Simulation summary

r2SCAN run on SiC (P63mc), 4H polytype, in tension along [10-10], other stresses relaxed (remark: on a k-mesh that may miss the band edges) finished: calculated band gap at 12.5% tensile strain = 1.40 eV, calculated band gap at 15% tensile strain = 1.25 eV, calculated band gap at 17.5% tensile strain = 1.22 eV, calculated band gap at 18.8% tensile strain = 1.23 eV, calculated band gap at 20% tensile strain = 1.32 eV
r2SCAN run on Si (Fd-3m), cleavage through a sheet of Te on Si sites in the (111) plane, 1.95 Te per nm² or 1 per 4 primitive cells of the plane, neutral cell, cut between atomic planes 2.36 Å apart (remark: on a k-mesh that may miss the band edges) finished: calculated Eg with the two halves rigidly pulled apart by 0.25 Å = 0.00 eV, calculated Eg with the two halves rigidly pulled apart by 0.45 Å = 0.00 eV, calculated Eg with the two halves rigidly pulled apart by 0.65 Å = 0.00 eV, calculated Eg with the two halves rigidly pulled apart by 0.9 Å = 0.00 eV, calculated Eg with the two halves rigidly pulled apart by 1.4 Å = 0.00 eV, calculated Eg with the two halves rigidly pulled apart by 2.2 Å = 0.00 eV
r2SCAN run on Ge (Fd-3m), ordered substitutional alloy with Si occupying 1/2 of the Ge sites, F-43m GeSi cell, zero net charge, (111)[11-2] shear deformation with all other strains free to relax (remark: on a coarse k-mesh that may miss the band edges) finished: band gap at the r2SCAN peak stress (highest occupied to lowest unoccupied level, zero if the solute adds carriers) = 0.00 eV
HSE06 on r2SCAN geometries run on LiNbO3 (R3c), LiNbO3-type structure, in shear on (0001) along [2-1-10], other stresses relaxed (remark: on a coarse k-mesh that may miss the band edges) finished: band gap at the r2SCAN maximum stress = 4.92 eV
r2SCAN run on GaAs (F-43m), under equibiaxial tensile strain in the (111) plane, relaxed along the normal (remark: on a k-mesh that may miss the band edges) finished: calculated Eg (ε_biaxial = 0%) = 0.91 eV, calculated Eg (ε_biaxial = 0.8%) = 0.75 eV, calculated Eg (ε_biaxial = 2%) = 0.54 eV, calculated Eg (ε_biaxial = 4%) = 0.33 eV, calculated Eg (ε_biaxial = 6%) = 0.23 eV, calculated Eg (ε_biaxial = 8%) = 0.00 eV
PBEsol run on Σ21 (4-21)[11-2] symmetric tilt grain boundary in diamond-cubic C (remark: from thin grains and few k-points, so it can be tenths of an eV off; the cell has a built-in field) finished: calculated E_gap = 4.08 eV
HSE06 run on Σ25 (430)[001] symmetric tilt grain boundary in rock-salt MgO (remark: from thin grains and few k-points, so it can be tenths of an eV off; the two grains' band edges are offset, which narrows the gap; may depend on the cell's size) finished: calculated E_gap = 5.31 eV, highest occupied level relative to the bulk valence band maximum = 0.65 eV, lowest unoccupied state energy referenced to the bulk conduction-band minimum = -0.54 eV
r2SCAN run on AlN (P6_3mc), wurtzite phase, sheared on the (0001) plane in the [1-100] direction at a fixed pressure of −2 GPa, remaining stresses relaxed, stress and strain measured from the hydrostatically loaded crystal (remark: on a coarse k-mesh that may miss the band edges) finished: band gap at the r2SCAN maximum stress = 3.76 eV